Simulation summary

We ran DFT (PBEsol) on an ordered alloy with Si substituting for 1 of 16 Mo atoms in Mo (molybdenum) in Im-3m (Mo15Si cell in Pm-3m, no net charge) and found that its average cell edge a reduced to the host unit cell is 3.117 Å.

When substitutional Pd on the Ti site in rutile titanium(IV) oxide in P4_2/mnm (net magnetization 2 μB (q = +2), 1 μB (q = +1)) is calculated with DD-r²SCAN (remark: the same atoms are lower as another defect; depends on the cell's size; from an extrapolated curve; such barriers missed their lab check, and real ones can be far lower), the classical barrier for electron capture at charge state +2 (configuration-coordinate diagram) is 1.32 eV and the Marcus electron-capture barrier, q = +2 is 1.10 eV.

When the recoil ejection of SiI from the surface of H-terminated Si(111) (initially one H per surface Si) with 7.8 H atoms per nm² replaced by I (1.15 nm² cell, 0 K, initial velocity along the outward normal given to the whole SiI unit, which is anchored by 3 Si-Si bonds and whose Si sits 2.45 Å below the top atom) is calculated with DFT (r2SCAN), the mean d_Si-Si to the surface prior to the kick is 2.35 Å, the Si-I bond distance internal to the group, pre-kick is 2.45 Å and the pre-recoil total Bader charge of the fragment is 0.00 e.

When an O atom (bonded to 2 In and 1 Ga; 3.47 Å from the defect) at interstitial H (charge +1; as a hydroxyl; nearest metals In at 2.3 Å, In at 2.6 Å, In at 2.7 Å, In at 2.9 Å and In at 3.3 Å) in amorphous In-Ga-Zn oxide (In:Ga:Zn = 3:1:1) is calculated with DFT (r2SCAN) (remark: not checked against measurements; a learned potential made the glass; includes a lasting rearrangement of the glass; without the cell's charged background, about 0.2 eV higher per unit of positive charge; with the core hole its sign may differ), the initial-state oxygen 1s core-electron binding energy minus its mean value in the film without defects is -0.18 eV and the initial-state ΔBE(O 1s) vs. the same atom without the defect is -0.40 eV.

We ran r²SCAN on HSE06 geometries on substitutional Mg on the Si site next to substitutional vanadium on the Si site in 4H-carborundum in P6_3mc (4H polytype, q = 0, S = 1/2, Si(h)–Si(k) pair, ≈C1 point group) and found that its summed spin population Σρ(C) is 0.93 electrons, its summed spin population Σρ(Mg) is 0.05 electrons, its summed spin population Σρ(Si) is 0.02 electrons and its summed spin population Σρ(V) is 0.00 electrons.

When substitutional Ru on the Zr site in monoclinic zirconium oxide (charge -1, spin 1/2, about C1 symmetry, nucleus: Zr with 7 O at 2.05 to 2.27 Å, 3.17 Å from the atom with the most spin) is calculated with r²SCAN on HSE06 geometries (remark: hardly checked against measurements for such a metal; the isotropic part is numerically unsure by about 3 MHz; the isotropic part lacks core polarization; in a test radical the isotropic part was over 25% off the all-electron value), the isotropic hyperfine parameter a for zirconium-91 is -11.9 MHz.

When C at an interstitial site in zinc-blende boron monophosphide (charge state q = 0) is calculated with r²SCAN + T-matrix and Boltzmann transport (remark: this method missed its lab check), the defect concentration at which κ_latt(300 K) is 10% below its defect-free value is 1.2e+18 cm⁻³ and the defect concentration at which κ_latt(300 K) is 50% below its defect-free value is 2.5e+19 cm⁻³.

We ran hybrid DFT (HSE06) on Mn on Hf's site in HfZrO4 in Pc (polar orthorhombic phase, Hf and Zr in alternate (001) planes, charge -1, spin 2, about C1 symmetry, nucleus: Zr with 7 O at 2.04 to 2.25 Å, 3.37 Å from the atom with the most spin) (remark: hardly checked against measurements for such a metal; the isotropic part lacks core polarization) and found that its ⁹¹Zr dipolar hyperfine term T (A∥ = a_iso + 2T) is -0.28 MHz.

We ran RPBE//r²SCAN+rVV10 on the etch step (*Ge)(*GeH)(*Si)Si(OH) + HF(g) + H2O(g) → (*Ge)(*Si)SiF(OH) + *GeH2 + H2O(g) (HF breaking the Si-Ge dimer bond, with H2O as the proton's relay) on Si0.5Ge0.5(100) with Si–OH and Ge–H on every dimer, alternating between the two sides of the row (Si site, nearest neighbors before the step: O 1.66 Å, Si 2.36 Å, Ge 2.40 Å, Ge 2.46 Å, bond broken: 2.46 Å, cell area: 1.22 nm²) (remark: not checked against measurements; one random arrangement of the alloy) and found that its coadsorption energy E_coads of both reactant molecules (negative = bound) is -0.74 eV and its reaction energy from separated reactants to separated products is -0.92 eV.

When the band of the antisymmetric deformation of SiH3 bonded to O (the lower in wavenumber of 2 such; one mode per cell) at the reacting site after the step O-H* + SiH3(NiPr2) → O-SiH3* + HNiPr2 on amorphous InGaZnO4 slab bearing 6.9 OH per square nanometer of surface (cell area 1.2 nm²) is calculated with DFT (PBEsol) (remark: such values missed their lab check in r2SCAN+rVV10; one small patch, and a learned potential made the glass; the product may have lower forms), the ν̃_harm is 883 cm⁻¹.

We ran hybrid DFT (HSE06) on substitutional B on the Si site next to substitutional Y on the Hf site in hafnon (hafnium(IV) silicate) (charge-state-specific ground-state geometry) (remark: the pair may not be bound; not checked against measurements) and found that its transition level ε(-/2-) measured from the VBM is 1.61 eV, its pressure derivative of the (-1/-2) level position above the valence-band maximum is 3 meV/GPa and its pressure coefficient of the depth of the (-1/-2) charge transition level below the conduction band edge is 22 meV/GPa.

When the band of the O-H stretch of OH bonded to Hf (one mode per cell) at the reacting site after the step Hf-O-H* + Hf(NMe2)4 → Hf-O-Hf(NMe2)3* + HNMe2 (earlier: HfCl4 binds at O-H and loses Cl as HCl, then H2O replaces the grafted group's Cl with OH, releasing HCl (three times)) on hydroxylated (101) face of α-cristobalite SiO2 with 4.9 OH nm⁻² present as single silanols (cell area 1.6 nm²) is calculated with rev-vdW-DF2 (remark: not checked against measurements; the product may have lower forms), the I_IR per cell (E ⊥ surface) is 14 km/mol.

We ran DD-PBE0 on r²SCAN+rVV10 geometries on Sr/Hf co-doped BaTiO3 perovskite (1 Sr replacing Ba and 1 Hf replacing Ti per 8 f.u.) (SG R3m, 1 SQS cell, unstressed) (remark: not checked against measurements) and found that its calculated VBM–CBM gap is 4.0 eV.

We ran r²SCAN on r²SCAN+rVV10 geometries on a C atom (bonded to 3 H and N; one of 4 alike) of intact adsorbed W(NtBu)2(NMe2)2 on bare cubic TaN(100), distorted (coverage 0.65 per nm²) (remark: the thin slab distorts; the surface is metastable, as it has a lower form; at best metastable, as a reacted form is lower; a bond of the surface opens) and found that its ground-state Bader charge of C is 0.38 e, its Bader atomic charge q(C) in the core-hole final state, hole charge counted is -0.80 e, its Bader electron gain ΔN of the adsorbate in response to core ionization (overestimates the transferred charge) is 0.53 and its peak-to-peak variation of the initial-state carbon 1s shift among like atoms is 0.13 eV.

When an O atom (bonded to 3 Al at 1.75 to 1.80 Å; 2.4 Å from the defect's centre; 3.4 Å into the amorphous Al2O3 from the electrode's outer plane) at F on O's site (1.8 Å into the amorphous Al2O3 from the electrode's outer plane) in a stack of a-Al2O3 between two W(110) contacts (6.2 extra O/nm²) is calculated with DFT (r2SCAN) (remark: one small model of the interface; the stack has a lower, rebuilt form; includes a wider rearrangement of the stack; atoms move off their sites), the ground-state Bader charge of O is -1.72 e and the screening charge (electrons gained) on the core-hole atom in bands within roughly 1 eV of E_F is 0.00.

When one adsorbed Zn atom on an W(110) substrate is calculated with transition-state theory on r²SCAN+rVV10 (remark: this method missed its lab check on barriers), the hop frequency per pathway in the easiest direction at 25 °C is 9.6e+06 s⁻¹, the hop frequency per pathway in the easiest direction at 100 °C is 1.1e+08 s⁻¹, the hop frequency per pathway in the easiest direction at 250 °C is 1.9e+09 s⁻¹ and the hop frequency per pathway in the easiest direction at 400 °C is 9e+09 s⁻¹.

We ran HSE06 (partly with r²SCAN force constants) + T-matrix and Boltzmann transport on Ag on Al's site in wurtzite AlN in P63mc (charge +1, 3 unpaired electrons, no free-carrier scattering, 1e20 defects/cm³, averaged over directions) (remark: the same calculation in r2SCAN missed its lab check on dopants that give free carriers; leaves out scattering by the defect's spin or reorientation; from a small supercell, whose images affect the defect strongly) and found that its lattice thermal conductivity at 300 K with defect scattering from the mass difference only is 147 W/mK.

When the gas-phase dissociation TiH(vinyl)3⁻ (rearranged) → Ti(vinyl)3 + H⁻ is calculated with ωB97M-V//ωB97X-D3(BJ) (remark: not checked against measurements), the energy change on dissociation at 0 K is 2.79 eV.

We ran HISS on the O-site Cl dopant in amorphous InGaZnO (In/Ga/Zn = 3/2/1) (O site originally coordinated by two Ga at 1.88 and 1.89 Å and two In at 2.25 and 2.29 Å) (remark: a learned potential made the glass; not checked against measurements; one site in one model; includes a lasting rearrangement of the glass) and found that its reaction energy for filling the oxygen vacancy with ½Cl2 (charge state 0 → +1, Fermi level at the CBM, negative if favorable) is -1.70 eV and its reaction energy for filling the oxygen vacancy with ½Cl2 (charge state +2 → +1, Fermi level at the CBM, negative if favorable) is -2.91 eV.

We ran harmonic transition-state theory on r²SCAN+rVV10//rev-vdW-DF2 on the reaction Ir(C2H4)2(Cp)* → Ir(C2H4)2* + (Cp)* on Ir(211) (remark: the same calculation in rev-vdW-DF2 missed its lab check on barriers; the saddle has no imaginary mode on a rigid slab; it probably has a faster way to split) and found that its 300 °C reverse rate constant per site at unit coverages, log10(k/s⁻¹) is 5.4.

When surface-bound CH3O on the mixed Co/Si-terminated (110) plane of CoSi2 (surface cell area 1.21 nm²) is calculated with RPBE//rev-vdW-DF2 (remark: not checked against measurements; the surface itself rearranges; at best metastable in rev-vdW-DF2; may be far too high, as forms that rebuild the surface were set aside), the Ē_f per adsorbate (θ = 13.2 nm⁻², zero of energy: CH4(g), H2O(g), H2(g)) is 1.94 eV.

We ran TASK on N on Si's site with added H near the interface of nitrided SiO2 on 4H-SiC(11-20) (2.3 Å into the 4H-SiC from interface 1) (remark: one site in one model; a metastable level in HSE06; the passivant doesn't stay bonded at the defect; includes a wider rearrangement of the stack; its depth differs with its charge; the same calculation in HSE06 missed its lab check) and found that its trap energy E_T − E_V for the +2/+1 transition, with E_V of 4H-SiC is 1.06 eV and its trap energy E_T − E_V for the +1/0 transition, with E_V of 4H-SiC is 0.25 eV.

When substitutional C on the O site next to substitutional Ge on the Ga site in monoclinic gallia (charge-state-specific ground-state geometry) is calculated with hybrid DFT (HSE06) (remark: not checked against measurements), the defect relaxation volume for q = 0 is 3.6 Å3.

We ran DFT (r2SCAN) on an O atom (of a hydroxyl; neighbours Zn at 1.97 Å (which has 4 O), In at 2.10 Å (5 O); H at 0.974 Å; 0.97 Å from the defect) at an O vacancy holding two H (charge +2; as one H on metal and a hydroxyl; the missing O was bonded to 3 In and 1 Zn; nearest metals Zn at 1.9 Å, In at 2.1 Å, In at 2.2 Å, Ga at 3.7 Å and In at 3.8 Å) in non-crystalline In–Ga–Zn oxide with [In]:[Ga]:[Zn] = 2:1:2 (remark: such values missed their lab check; a learned potential made the glass; the sign means little, as η is near 1) and found that its ¹⁷O quadrupole coupling C_Q (eQV_zz/h) is 6.36 MHz and its η (EFG) is 0.94.